Relaxed structures from a DFT study of interstitial Cu at the perfect screw dislocation in CdTe (F-43m)

They can include metastable forms and reference structures, such as a clean host or a free molecule. Learned potentials proposed many of the starting structures, and made any amorphous part.

The defect in the dipole's cell (Cd288CuTe288, net moment 1 μB), relaxed in r2SCAN:
577
Lattice="24.4714 -22.6404 2.3182 23.7863 22.6404 -2.3204 0 0 18.5481" pbc="T T T"
Cd 16.954 11.682 -0.892
Cd 33.026 11.852 -0.87
Te 16.972 14.512 -0.875
Cd 30.341 8.062 -0.759
Cd 22.299 7.972 -0.664
Te 22.306 10.811 -0.673
Te 30.35 10.9 -0.701
Te 27.672 7.096 -0.648
Cd 24.975 11.779 -0.618
Te 24.969 14.615 -0.466
Cd 19.617 15.506 -0.541
Cd 27.635 15.587 -0.505
Te 19.566 18.329 -0.183
Te 27.58 18.418 -0.217
Cd 22.22 19.314 -0.139
Te 2.267 -0.478 0.262
Cd 4.924 0.503 0.299
Cd 45.096 0.395 0.396
Cd 14.457 -3.306 0.481
Te 10.296 -0.439 0.514
Te 42.426 -0.586 0.576
Te 4.894 3.33 0.557
Cd 7.559 4.285 0.745
Cd 35.983 -7.002 0.768
Te 7.562 7.118 0.79
Cd 39.735 4.161 0.852
Te 39.725 7.007 1.019
Cd 37.04 0.283 1.051
Te 37.078 3.16 1.13
Cd 10.248 8.022 1.053
Cd 12.912 11.811 1.067
Te 12.943 3.249 1.277
Te 15.604 7.027 1.312
Cd 34.375 8.036 1.283
Cd 11.916 -6.96 1.422
Cd 12.92 0.413 1.395
Te 34.367 10.877 1.418
Cd 15.626 4.186 1.511
Te 31.694 7.119 1.541
Cd 18.287 7.947 1.523
Te 18.29 10.783 1.458
Te 9.245 -7.948 1.632
Cd 31.696 4.282 1.601
Cd 20.96 11.736 1.644
Cd 28.996 11.826 1.63
Te 11.936 -4.124 1.734
Cd 38.485 -3.688 1.677
Te 20.99 3.248 1.714
Te 23.652 7.052 1.662
Cd 26.321 8.021 1.67
Te 26.326 10.859 1.696
Te 18.351 -0.564 1.842
Te 34.382 -0.489 1.792
Te 29.031 3.324 1.772
Cd 23.658 4.216 1.789
Te 20.958 14.572 1.776
Te 28.991 14.663 1.797
Cd 23.622 15.548 1.864
Cd 6.454 -3.236 1.993
Cd 21.014 0.415 1.966
Cd 29.069 0.494 2.027
Te 26.408 -0.481 2.069
Cd 26.226 19.357 2.127
Te 23.567 18.375 2.165
Te 23.881 -4.272 2.47
Cd 18.526 -3.349 2.509
Cd 26.544 -3.295 2.496
Te 31.782 -4.25 2.563
Cd 34.406 -3.275 2.555
Te 6.279 -0.446 2.598
Cd 0.903 0.461 2.601
Te 46.499 -0.521 2.675
Te 21.28 -8.068 2.849
Te 29.296 -8.012 2.818
Cd 23.945 -7.099 2.764
Te 15.872 -4.298 2.806
Cd 8.926 0.536 2.836
Te 21.313 -19.408 2.945
Cd 23.982 -18.437 2.857
Te 26.651 -11.799 2.936
Cd 31.971 -7.07 2.938
Te 23.982 -15.6 2.976
Cd 26.652 -14.635 2.972
Cd 21.29 -10.903 2.984
Cd 29.322 -10.844 3.003
Cd 41.049 0.339 2.981
Cd 43.744 4.169 2.962
Cd 18.615 -14.694 3.117
Te 37.373 -7.988 3.138
Cd 15.921 -7.119 3.111
Te 8.919 3.359 3.075
Te 18.618 -11.854 3.163
Te 34.709 -11.778 3.207
Te 41.075 3.2 3.151
Te 38.361 -0.56 3.431
Cd 35.733 4.22 3.444
Te 11.592 7.065 3.397
Cd 38.392 8.009 3.354
Te 14.256 10.857 3.425
Cd 13.254 -10.812 3.528
Cd 11.595 4.223 3.56
Te 35.718 7.068 3.572
Cd 14.267 8.014 3.601
Te 13.253 -7.971 3.695
Cd 40.057 -7.252 3.74
Te 14.306 -0.655 3.84
Cd 16.947 11.728 3.766
Cd 33.031 11.849 3.756
Te 16.946 14.562 3.798
Te 16.957 3.211 3.857
Te 33.06 3.338 3.9
Te 19.631 7.011 3.857
Cd 30.348 8.06 3.868
Te 30.353 10.898 3.931
Cd 7.88 -7.024 3.975
Cd 19.63 4.172 4.013
Te 27.677 7.097 3.984
Cd 22.301 7.974 3.975
Te 22.308 10.813 3.967
Cd 24.976 11.782 4.02
Te 40.183 -4.443 4.078
Cd 16.952 0.362 4.112
Cd 33.09 0.509 4.133
Te 25.015 3.292 4.117
Cd 27.682 4.261 4.084
Cd 19.611 15.508 4.096
Cd 27.635 15.59 4.133
Cd 10.462 -3.177 4.181
Cu 38.103 -2.98 4.182
Te 24.968 14.618 4.174
Te 7.817 -4.185 4.275
Te 22.387 -0.515 4.312
Te 30.432 -0.458 4.354
Cd 25.05 0.461 4.364
Te 27.58 18.421 4.423
Cd 42.753 -3.311 4.497
Te 19.59 18.331 4.475
Cd 22.24 19.321 4.514
Te 19.877 -4.3 4.843
Te 27.911 -4.227 4.835
Cd 22.535 -3.324 4.77
Te 35.93 -4.107 4.89
Cd 30.584 -3.256 4.92
Te 2.276 -0.472 4.892
Cd 4.932 0.512 4.934
Cd 45.134 0.417 5.031
Te 25.301 -8.026 5.092
Cd 27.969 -7.055 5.125
Cd 14.456 -3.305 5.117
Te 10.296 -0.437 5.15
Te 25.35 -19.349 5.162
Cd 28.017 -18.377 5.196
Cd 19.939 -7.123 5.163
Te 42.468 -0.563 5.238
Te 4.901 3.339 5.192
Te 28.018 -15.541 5.291
Cd 22.637 -14.667 5.3
Te 22.643 -11.828 5.299
Te 30.698 -11.743 5.333
Cd 25.313 -10.861 5.25
Te 33.378 -7.951 5.275
Te 19.966 -15.629 5.422
Cd 30.689 -14.58 5.414
Te 17.272 -8.064 5.421
Cd 36.052 -6.933 5.39
Cd 7.566 4.298 5.381
Te 7.573 7.133 5.425
Cd 17.277 -10.898 5.49
Cd 33.377 -10.792 5.499
Cd 39.772 4.236 5.488
Te 39.745 7.074 5.655
Cd 10.256 8.048 5.688
Cd 12.918 11.876 5.701
Te 14.595 -11.789 5.818
Cd 37.079 0.594 5.785
Te 37.068 3.405 5.796
Te 12.945 3.254 5.912
Te 15.605 7.035 5.944
Cd 34.378 8.044 5.911
Cd 12.92 0.417 6.03
Cd 11.916 -6.96 6.055
Cd 15.627 4.193 6.145
Te 18.29 10.793 6.096
Te 34.369 10.886 6.05
Cd 31.704 4.286 6.223
Te 31.699 7.122 6.172
Cd 18.286 7.956 6.159
Te 9.246 -7.95 6.264
Te 20.992 3.249 6.349
Te 23.657 7.055 6.298
Cd 26.327 8.021 6.304
Te 26.331 10.859 6.331
Cd 20.962 11.741 6.284
Cd 29.001 11.825 6.263
Te 11.934 -4.124 6.369
Te 29.037 3.33 6.402
Cd 23.66 4.219 6.423
Te 20.953 14.576 6.417
Te 28.994 14.662 6.432
Te 18.351 -0.562 6.477
Te 34.461 -0.38 6.479
Cd 23.618 15.547 6.504
Cd 6.454 -3.233 6.631
Cd 21.014 0.417 6.599
Cd 29.074 0.501 6.647
Cd 38.86 -3.012 6.659
Te 26.413 -0.473 6.699
Te 23.571 18.374 6.819
Cd 26.228 19.358 6.77
Te 23.891 -4.262 7.105
Cd 18.525 -3.346 7.144
Cd 26.553 -3.287 7.126
Te 32.034 -4.169 7.237
Te 6.281 -0.443 7.235
Cd 0.928 0.471 7.235
Cd 34.71 -3.131 7.266
Te 46.527 -0.512 7.308
Cd 23.957 -7.088 7.4
Te 15.871 -4.295 7.441
Cd 24.002 -18.417 7.492
Te 21.291 -8.051 7.485
Te 29.353 -7.968 7.453
Cd 8.927 0.539 7.472
Te 21.334 -19.387 7.578
Te 24.001 -15.58 7.611
Cd 26.67 -14.611 7.607
Te 26.679 -11.773 7.571
Cd 21.306 -10.884 7.619
Cd 29.351 -10.805 7.638
Cd 32.029 -7.006 7.573
Cd 41.087 0.448 7.621
Cd 15.922 -7.115 7.747
Te 8.921 3.363 7.71
Cd 18.64 -14.656 7.753
Te 18.632 -11.822 7.799
Te 34.724 -11.749 7.84
Te 37.38 -7.916 7.793
Te 41.112 3.285 7.785
Te 38.426 -0.449 8.022
Te 11.594 7.071 8.03
Cd 38.401 8.032 8
Te 14.253 10.866 8.049
Cd 35.698 4.309 8.144
Cd 13.256 -10.806 8.164
Cd 11.596 4.228 8.194
Te 35.711 7.14 8.235
Cd 14.268 8.022 8.232
Te 13.254 -7.965 8.331
Cd 40.052 -7.093 8.399
Cd 16.936 11.754 8.392
Cd 33.034 11.849 8.393
Te 16.931 14.59 8.423
Te 14.304 -0.654 8.475
Te 16.958 3.212 8.49
Te 33.043 3.374 8.55
Te 19.634 7.01 8.487
Cd 30.353 8.061 8.5
Cd 7.882 -7.025 8.608
Cd 19.631 4.171 8.648
Te 27.681 7.099 8.619
Cd 22.304 7.975 8.61
Te 22.311 10.813 8.604
Te 30.357 10.899 8.566
Cd 16.95 0.364 8.747
Cd 27.684 4.263 8.714
Cd 24.98 11.78 8.656
Cd 19.6 15.513 8.735
Cd 10.461 -3.177 8.817
Cd 33.06 0.546 8.781
Te 25.016 3.296 8.751
Te 24.97 14.615 8.81
Cd 27.636 15.588 8.769
Te 40.115 -4.279 8.856
Te 7.817 -4.186 8.912
Te 22.386 -0.511 8.945
Te 30.417 -0.446 8.986
Cd 25.048 0.466 8.991
Cd 42.755 -3.321 9.144
Te 19.578 18.332 9.128
Te 27.58 18.417 9.065
Cd 22.228 19.322 9.16
Cd 22.533 -3.32 9.4
Te 19.876 -4.295 9.477
Te 27.943 -4.217 9.453
Cd 30.619 -3.249 9.507
Te 2.28 -0.471 9.534
Cd 4.936 0.511 9.572
Te 25.319 -8.012 9.725
Te 36.117 -4.081 9.746
Cd 45.172 0.436 9.663
Te 25.362 -19.339 9.798
Cd 28.027 -18.367 9.832
Cd 19.942 -7.117 9.799
Cd 27.988 -7.045 9.754
Cd 14.455 -3.304 9.753
Te 42.516 -0.547 9.835
Te 10.295 -0.437 9.786
Te 4.901 3.338 9.83
Cd 20.004 -18.429 9.918
Te 28.026 -15.531 9.927
Cd 22.66 -14.644 9.937
Te 22.659 -11.808 9.935
Cd 25.33 -10.847 9.884
Te 33.393 -7.938 9.921
Cd 30.697 -14.569 10.049
Te 30.708 -11.731 9.97
Cd 7.566 4.294 10.018
Te 19.988 -15.593 10.058
Cd 17.283 -10.886 10.129
Cd 33.388 -10.782 10.136
Te 17.275 -8.053 10.058
Cd 36.059 -6.923 10.09
Cd 39.767 4.235 10.134
Te 7.569 7.129 10.062
Te 39.743 7.072 10.297
Cd 10.253 8.036 10.324
Cd 12.918 11.837 10.346
Cd 37.038 0.569 10.399
Te 37.064 3.381 10.433
Te 14.599 -11.768 10.459
Te 12.944 3.253 10.546
Te 15.605 7.031 10.572
Cd 34.367 8.069 10.583
Cd 11.918 -6.959 10.693
Cd 12.919 0.416 10.666
Te 18.291 10.789 10.709
Te 34.366 10.906 10.701
Cd 15.627 4.19 10.779
Te 31.691 7.138 10.818
Cd 18.286 7.953 10.787
Te 9.248 -7.949 10.9
Cd 31.685 4.305 10.873
Te 23.658 7.054 10.934
Cd 26.329 8.019 10.939
Cd 20.961 11.741 10.918
Cd 29.004 11.823 10.899
Te 11.933 -4.122 11.005
Te 20.992 3.249 10.984
Te 29.025 3.334 11.041
Te 26.334 10.857 10.967
Te 20.952 14.575 11.05
Cd 38.596 -3.235 11.102
Te 18.349 -0.561 11.112
Te 34.421 -0.397 11.113
Cd 23.66 4.218 11.059
Te 28.997 14.66 11.068
Cd 23.616 15.544 11.138
Cd 21.012 0.417 11.234
Cd 6.454 -3.238 11.27
Te 26.398 -0.473 11.331
Cd 29.056 0.505 11.279
Cd 26.219 19.352 11.41
Te 23.561 18.369 11.46
Te 23.889 -4.263 11.73
Cd 26.551 -3.288 11.733
Cd 18.522 -3.345 11.779
Te 31.956 -4.188 11.882
Cd 34.597 -3.163 11.928
Te 6.277 -0.448 11.875
Cd 0.928 0.467 11.878
Cd 23.957 -7.089 12.03
Te 46.526 -0.512 11.953
Cd 24.017 -18.409 12.132
Te 21.291 -8.052 12.12
Te 29.343 -7.975 12.092
Te 15.87 -4.293 12.079
Cd 8.924 0.532 12.11
Te 21.349 -19.373 12.217
Te 24.006 -15.574 12.25
Cd 26.676 -14.61 12.245
Te 26.678 -11.773 12.209
Cd 32.021 -7.026 12.215
Cd 41.076 0.367 12.192
Cd 21.306 -10.885 12.255
Cd 29.35 -10.811 12.276
Te 8.918 3.356 12.347
Cd 18.64 -14.658 12.392
Te 18.632 -11.823 12.437
Cd 15.922 -7.113 12.386
Te 41.09 3.218 12.411
Te 34.718 -11.762 12.478
Te 37.385 -7.961 12.455
Te 38.43 -0.642 12.511
Cd 38.397 8.022 12.643
Te 11.591 7.057 12.666
Te 14.256 10.834 12.69
Cd 13.258 -10.8 12.808
Cd 11.593 4.216 12.832
Cd 35.701 4.278 12.789
Te 35.711 7.112 12.88
Cd 14.268 7.995 12.87
Te 13.254 -7.96 12.971
Cd 16.942 11.713 13.017
Cd 33.03 11.853 13.047
Te 16.952 14.545 13.038
Cd 40.051 -7.106 13.051
Te 14.304 -0.655 13.113
Te 16.957 3.209 13.126
Te 19.633 7.005 13.118
Cd 30.344 8.067 13.149
Cd 7.886 -7.029 13.247
Te 33.032 3.376 13.187
Cd 22.302 7.971 13.246
Te 22.311 10.809 13.237
Te 30.353 10.903 13.21
Cd 19.631 4.167 13.284
Te 27.675 7.1 13.26
Cd 24.98 11.776 13.291
Te 40.001 -4.291 13.405
Cd 16.951 0.361 13.386
Cd 33.031 0.551 13.41
Te 25.011 3.293 13.39
Cd 27.676 4.264 13.357
Te 24.972 14.611 13.443
Cd 19.604 15.516 13.371
Cd 27.638 15.583 13.404
Te 7.821 -4.189 13.549
Cd 10.464 -3.179 13.455
Te 22.378 -0.514 13.582
Te 30.389 -0.443 13.62
Cd 25.039 0.463 13.629
Te 19.526 18.334 13.742
Te 27.584 18.413 13.697
Cd 42.65 -3.348 13.757
Cd 22.185 19.312 13.786
Cd 22.527 -3.325 14.026
Te 19.87 -4.3 14.111
Te 27.884 -4.232 14.082
Cd 30.54 -3.245 14.137
Te 2.271 -0.478 14.179
Cd 4.928 0.502 14.213
Cd 45.135 0.412 14.298
Te 25.36 -19.344 14.44
Te 25.298 -8.027 14.361
Cd 19.939 -7.123 14.435
Cd 27.966 -7.06 14.387
Te 36.048 -4.127 14.383
Cd 14.457 -3.305 14.393
Te 10.294 -0.44 14.424
Cd 28.025 -18.374 14.472
Cd 25.316 -10.861 14.521
Te 42.472 -0.569 14.461
Te 4.895 3.328 14.47
Cd 19.976 -18.461 14.553
Te 28.021 -15.54 14.567
Cd 22.644 -14.662 14.574
Te 22.646 -11.825 14.572
Te 30.697 -11.745 14.61
Te 33.374 -7.963 14.563
Te 19.973 -15.621 14.695
Cd 30.692 -14.582 14.688
Te 17.272 -8.061 14.696
Cd 36.043 -6.963 14.732
Cd 7.56 4.281 14.656
Te 7.562 7.114 14.7
Cd 17.28 -10.894 14.768
Cd 33.378 -10.805 14.775
Cd 39.753 4.182 14.759
Te 39.73 7.025 14.93
Cd 37.044 0.411 14.958
Te 37.072 3.247 15.035
Cd 10.248 8.013 14.962
Cd 12.912 11.794 14.983
Te 14.596 -11.779 15.099
Te 12.942 3.248 15.185
Te 15.605 7.021 15.215
Cd 34.372 8.044 15.229
Cd 11.918 -6.959 15.335
Cd 12.918 0.412 15.305
Te 18.297 10.771 15.343
Te 34.367 10.885 15.343
Cd 15.626 4.181 15.419
Cd 18.289 7.937 15.424
Te 9.246 -7.947 15.544
Cd 31.684 4.299 15.518
Te 31.688 7.133 15.459
Cd 28.997 11.823 15.542
Te 11.936 -4.123 15.646
Te 20.989 3.246 15.624
Te 23.653 7.05 15.573
Cd 26.322 8.018 15.581
Te 26.328 10.856 15.607
Cd 20.962 11.738 15.551
Cd 38.534 -3.327 15.719
Te 34.397 -0.436 15.718
Te 29.021 3.334 15.682
Cd 23.658 4.214 15.701
Te 20.958 14.573 15.681
Te 28.993 14.66 15.708
Te 18.35 -0.564 15.752
Cd 23.623 15.543 15.771
Cd 6.457 -3.24 15.904
Cd 21.014 0.413 15.877
Cd 29.041 0.507 15.922
Te 26.386 -0.477 15.97
Cd 26.22 19.352 16.037
Te 23.561 18.37 16.072
Te 23.858 -4.276 16.367
Cd 18.527 -3.349 16.419
Cd 26.512 -3.293 16.368
Te 31.857 -4.222 16.497
Cd 34.483 -3.21 16.518
Te 6.277 -0.451 16.513
Cd 0.898 0.453 16.517
Te 46.492 -0.522 16.594
Te 29.307 -8 16.727
Cd 23.943 -7.101 16.668
Te 15.873 -4.298 16.717
Cd 8.923 0.53 16.748
Cd 23.995 -18.427 16.768
Te 26.659 -11.791 16.847
Te 21.277 -8.067 16.757
Cd 31.981 -7.054 16.844
Cd 41.053 0.338 16.831
Te 21.327 -19.394 16.854
Te 23.989 -15.591 16.887
Cd 26.66 -14.628 16.882
Cd 21.292 -10.901 16.892
Cd 29.33 -10.834 16.913
Cd 43.743 4.16 16.871
Cd 18.623 -14.685 17.027
Cd 15.922 -7.118 17.025
Te 8.916 3.353 16.987
Te 18.62 -11.848 17.074
Te 34.708 -11.787 17.116
Te 37.38 -8.01 17.085
Te 38.418 -0.722 17.137
Te 41.073 3.189 17.052
Te 11.588 7.053 17.308
Cd 38.391 7.994 17.275
Te 14.259 10.826 17.333
Cd 13.255 -10.809 17.448
Cd 35.739 4.189 17.407
Cd 11.592 4.212 17.471
Te 35.72 7.04 17.505
Cd 14.267 7.987 17.511
Te 13.253 -7.968 17.61
Cd 40.063 -7.213 17.668
Te 14.305 -0.656 17.751
Te 16.956 3.208 17.767
Te 33.044 3.353 17.817
Te 19.629 7.008 17.764
Cd 7.881 -7.025 17.887
Cd 19.629 4.169 17.924
Te 40.027 -4.398 17.96
Cd 16.952 0.36 18.024
Cd 33.039 0.529 18.037
Te 25.011 3.288 18.031
Cd 27.677 4.26 18.002
Cd 10.464 -3.178 18.093
Te 7.82 -4.187 18.187
Te 22.384 -0.518 18.225
Te 30.387 -0.448 18.251
Cd 25.047 0.457 18.28
Cd 42.641 -3.359 18.412
Te 27.836 -4.247 18.717
Cd 22.533 -3.329 18.681
Te 19.874 -4.305 18.754
Cd 30.479 -3.251 18.76
Te 35.924 -4.184 18.92
Te 25.283 -8.039 19
Cd 27.951 -7.073 19.028
Te 25.343 -19.357 19.077
Cd 28.01 -18.388 19.108
Cd 19.936 -7.129 19.075
Te 28.007 -15.554 19.203
Cd 22.63 -14.676 19.212
Te 22.633 -11.838 19.21
Te 30.678 -11.766 19.246
Cd 25.302 -10.873 19.159
Te 33.327 -8.002 19.191
Te 19.959 -15.639 19.333
Cd 30.679 -14.601 19.325
Te 17.269 -8.072 19.334
Cd 17.274 -10.907 19.404
Cd 33.361 -10.839 19.411
Te 14.593 -11.804 19.734
